DFT results

La6As2SbP3 (C2/m) by DFT-r2SCAN -> ρ 5.586 g/cm^3, mean NN distance 3.044 Å, lattice parameter a 19.09 Å, unit-cell parameter b 4.372 Å, c 8.772 Å, angle between the a and c axes of the conventional cell 103.4 deg
Be2Cd2SnPb3As8 (C2) by DFT-r2SCAN -> ρ 6.275 g/cm^3, mean NN distance 2.431 Å, lattice parameter a 8.362 Å, unit-cell parameter b 11.97 Å, c 8.367 Å, angle between the a and c axes of the conventional cell 90.01 deg
Mg5BeNiO8 (magnesium beryllium nickel oxide) (Immm) by DFT-HSE06 -> ρ 3.853 g/cm^3, mean NN distance 1.947 Å, lattice parameter a 5.647 Å, unit-cell parameter b 5.841 Å, c 8.288 Å, mean bond length at the Mg site for 6-fold coordination 2.067 Å
intermetallic Ru6CuIr2Co6 (Cm) by DFT-PBEsol (remark: not the ground state) -> ρ 12.75 g/cm^3, mean NN distance 2.524 Å, lattice parameter a 4.499 Å, unit-cell parameter b 7.789 Å, c 10.57 Å, angle between the a and c axes of the conventional cell 98.13 deg
Ca2ZnCdAsP (Pm) by DFT-HSE06 -> ρ 4.233 g/cm^3, mean NN distance 2.710 Å, lattice parameter a 6.868 Å, unit-cell parameter b 4.200 Å, c 10.08 Å, angle between the a and c axes of the conventional cell 101.1 deg
ordered UNI0.75Cl0.25 (I4mm) by DFT-PBEsol -> ρ 8.708 g/cm^3, mean NN distance 2.567 Å, lattice parameter a 5.393 Å, c 18.68 Å, mean bond length at the Cl site for 13-fold coordination 3.425 Å, mean bond length at the I site for 13-fold coordination 3.631 Å
Nb4Co3Ir (Pm) by DFT-r2SCAN -> ρ 10.35 g/cm^3, mean NN distance 2.532 Å, lattice parameter a 5.130 Å, unit-cell parameter b 4.089 Å, c 5.666 Å, angle between the a and c axes of the conventional cell 91.00 deg
ordered Hf0.25Ti0.75Se2 (P1) by DFT-HSE06 -> ρ 6.379 g/cm^3, mean NN distance 2.522 Å, lattice parameter a 6.196 Å, unit-cell parameter b 6.225 Å, c 6.438 Å, mean bond length at the Hf site for 7-fold coordination 2.708 Å
Sc6Zn2Cd3Si (scandium zinc cadmium silicide) (Amm2) by DFT-r2SCAN -> ρ 5.304 g/cm^3, mean NN distance 2.892 Å, lattice parameter a 6.849 Å, unit-cell parameter b 4.805 Å, c 14.57 Å, mean bond length at the Zn site for 8-fold coordination 2.968 Å
Cs4IrS2O2 (P-1) by DFT-PBEsol -> ρ 5.236 g/cm^3, mean NN distance 2.481 Å, lattice parameter a 6.414 Å, unit-cell parameter b 6.642 Å, c 6.666 Å, mean nearest-neighbour distance of O 1.810 Å
HfNb3In2 (P1) by DFT-r2SCAN -> ρ 9.661 g/cm^3, mean NN distance 2.859 Å, lattice parameter a 5.894 Å, unit-cell parameter b 5.898 Å, c 7.253 Å, mean bond length at the Nb site for 10-fold coordination 2.982 Å
CeLuGa2O6 (cerium lutetium gallium oxide) (R32) by DFT-PBEsol -> ρ 8.185 g/cm^3, mean NN distance 2.025 Å, lattice parameter a 5.456 Å, c 12.99 Å, mean bond length at the Ce site for 3-fold coordination 2.315 Å, mean bond length at the Lu site for 3-fold coordination 2.184 Å
Ni4Te3SO4 (I4mm) by DFT-PBEsol -> ρ 6.077 g/cm^3, mean NN distance 2.085 Å, lattice parameter a 5.283 Å, c 13.97 Å, mean nearest-neighbour distance of Te 2.499 Å, mean nearest-neighbour distance of S 2.183 Å
ZrVNi4Ga2 (P4/mmm) by DFT-r2SCAN -> ρ 8.304 g/cm^3, mean NN distance 2.516 Å, mean bond length at the V site for 8-fold coordination 2.469 Å, mean bond length at the Zr site for 8-fold coordination 2.658 Å
KAlTe2 (potassium aluminum telluride) (C2/c) by DFT-r2SCAN -> ρ 3.579 g/cm^3, mean NN distance 2.857 Å, lattice parameter a 9.091 Å, unit-cell parameter b 11.46 Å, c 6.745 Å, angle between the a and c axes of the conventional cell 122.0 deg
GdNiGa (P-62m) by DFT-PBEsol -> ρ 9.073 g/cm^3, mean NN distance 2.657 Å, lattice parameter a 6.865 Å, c 3.843 Å, mean bond length at the Ga site for 12-fold coordination 2.895 Å
Ga5N3As2 (C2) by DFT-HSE06 -> ρ 5.936 g/cm^3, mean NN distance 2.066 Å, lattice parameter a 10.95 Å, unit-cell parameter b 4.961 Å, c 7.780 Å, angle between the a and c axes of the conventional cell 134.3 deg
ordered GeGaBiSe0.5S0.5 (Pm) by HSE06+D3 -> ρ 6.020 g/cm^3, mean NN distance 2.498 Å, mean bond length at the Se site for 3-fold coordination 2.551 Å, mean bond length at the S site for 3-fold coordination 2.440 Å
MgWO4 (magnesium tungsten oxide) (I4_1/a) by DFT-r2SCAN -> ρ 6.906 g/cm^3, mean NN distance 1.870 Å, lattice parameter a 4.933 Å, c 10.76 Å, mean bond length at the Mg site for 8-fold coordination 2.253 Å; vs measured: MgWO4 (P2/c): density 6.89 g/cm³
ordered Ta0.75Nb0.25S2 (Imm2) by r²SCAN+D3(BJ) -> ρ 6.423 g/cm^3, mean NN distance 2.462 Å, lattice parameter a 3.321 Å, unit-cell parameter b 24.10 Å, c 5.764 Å, mean bond length at the Ta site for 6-fold coordination 2.466 Å
Co3Tl2O8 (C2/m) by DFT-r2SCAN -> ρ 8.299 g/cm^3, mean NN distance 1.918 Å, lattice parameter a 10.69 Å, unit-cell parameter b 5.775 Å, c 4.891 Å, angle between the a and c axes of the conventional cell 108.9 deg
Ti4PbSiN2 (P2/m) by DFT-r2SCAN -> ρ 6.806 g/cm^3, mean NN distance 2.251 Å
ordered Ba0.5Ca0.5ZnSn (Imm2) by DFT-PBEsol -> ρ 5.488 g/cm^3, mean NN distance 2.900 Å, lattice parameter a 4.611 Å, unit-cell parameter b 18.00 Å, c 7.954 Å, mean bond length at the Ba site for 12-fold coordination 3.493 Å
ordered LaPdAl1.5Ga0.5Ge (C2) by DFT-r2SCAN -> ρ 6.645 g/cm^3, mean NN distance 2.669 Å, lattice parameter a 6.010 Å, unit-cell parameter b 10.90 Å, c 6.008 Å, angle between the a and c axes of the conventional cell 92.76 deg
intermetallic Fe3CoPt2Ni6 (Pm) by DFT-r2SCAN -> ρ 11.35 g/cm^3, mean NN distance 2.508 Å, lattice parameter a 5.160 Å, unit-cell parameter b 3.543 Å, c 8.140 Å, angle between the a and c axes of the conventional cell 107.7 deg
LaYSc2Cu4O8 (C2/m) by DFT-r2SCAN -> ρ 4.908 g/cm^3, mean NN distance 1.923 Å, lattice parameter a 23.55 Å, unit-cell parameter b 3.453 Å, c 6.021 Å, angle between the a and c axes of the conventional cell 104.7 deg
YCuHf2N4 (yttrium copper hafnium nitride) (Cmcm) by DFT-HSE06 -> ρ 9.778 g/cm^3, mean NN distance 2.086 Å, lattice parameter a 3.236 Å, unit-cell parameter b 10.70 Å, c 11.10 Å, mean bond length at the Y site for 2-fold coordination 2.280 Å
ordered CsNa0.5Li0.5Te0.5Se0.5 (I2_12_12_1) by DFT-PBEsol -> ρ 4.111 g/cm^3, mean NN distance 3.152 Å, lattice parameter a 7.055 Å, unit-cell parameter b 7.093 Å, c 16.22 Å, mean bond length at the Te site for 4-fold coordination 3.016 Å
ordered Cs0.5Rb0.5BrF (Cmcm) by DFT-HSE06 -> ρ 3.860 g/cm^3, mean NN distance 2.571 Å, lattice parameter a 5.979 Å, unit-cell parameter b 19.99 Å, c 5.992 Å, mean bond length at the Rb site for 5-fold coordination 2.949 Å
Sr3ZnTaNbO9 (P3m1) by DFT-HSE06 -> ρ 6.372 g/cm^3, mean NN distance 2.124 Å, lattice parameter a 5.672 Å, c 6.979 Å, mean bond length at the Ta site for 6-fold coordination 1.978 Å, mean bond length at the Nb site for 6-fold coordination 1.977 Å
intermetallic CoIn6 (P4/mmm) by DFT-r2SCAN -> ρ 7.701 g/cm^3, mean bond length at the Co site for 8-fold coordination 2.697 Å
BaSrAg2Sn12 (I4/mmm) by DFT-r2SCAN -> ρ 6.418 g/cm^3, mean NN distance 3.091 Å, lattice parameter a 6.860 Å, c 20.51 Å, mean bond length at the Ba site for 16-fold coordination 3.978 Å, mean bond length at the Sr site for 16-fold coordination 3.973 Å